1. defect complex of an oxygen vacancy and an added sulfur atom near the a-Al2O3/a-InGaZnO4 heterointerface, within non-crystalline Al2O3, 0.6 Å from interface no. 1: HSE06 (remark: one site in one model; a lower structure may be missing; includes a wider rearrangement of the stack; its depth differs with its charge; not checked against measurements) energy gain on capture of a free S atom (positive if bound), Fermi level at the a-InGaZnO4 valence band maximum 4.38 eV, Eb(S) at EF = midgap of a-InGaZnO4 (vs. free S atom, Eb > 0 means bound) 1.76 eV
2. Si dangling bond (backed by two Ge and one Si) with added S near the interface of HfO2/SiO2 on Si0.75Ge0.25(001) strained to Si, d = 0.6 Å from interface 4 into Si0.75Ge0.25, lower Si0.75Ge0.25(001)/SiO2 interface: r2SCAN (remark: one site in one model; the site was built around H, so may be tight; a lower structure may be missing; the passivant also bonds to other atoms; not checked against measurements) binding energy of S relative to a free S atom (positive if bound), charge state -1 before and after binding 3.95 eV, Eb vs. free S atom (EF = EV of Si0.75Ge0.25, positive when bound) 3.67 eV, binding energy relative to an isolated S atom with the Fermi level at midgap of Si0.75Ge0.25 (positive = bound) 3.95 eV, energy released on binding a free S atom with the Fermi level at the bottom of the Si0.75Ge0.25 conduction band 3.95 eV
3. an O vacancy with added S near the interface of amorphous SiO2 on amorphous InGaZnO4 (model 2), 1.3 Å into the amorphous InGaZnO4 from interface 2: HSE06 (remark: one site in one model; a lower structure may be missing; includes a wider rearrangement of the stack; its depth differs with its charge; not checked against measurements) binding energy of S relative to a free S atom (positive if bound), charge state +2 before and after binding 2.55 eV
4. Si dangling bond (backed by three O) with added S near the interface of SiO2 on Si(001), within non-crystalline SiO2, 3.1 Å from interface no. 1: HSE06 (remark: one site in one model; the site was built around H, so may be tight; a lower structure may be missing; not checked against measurements) binding energy of S relative to a free S atom (positive if bound), charge state 0 before and after binding 3.89 eV, binding energy of S relative to a free S atom (positive if bound), charge state -1 before and after binding 5.31 eV, binding energy relative to an isolated S atom with the Fermi level at the Si valence band maximum (positive = bound) 3.64 eV, sulfur binding energy referenced to the free atom for a Fermi level in the middle of the silicon band gap (positive when bound) 4.35 eV, binding energy Eb with respect to a free S atom (EF at the Si CBM, Eb > 0 if bound) 4.92 eV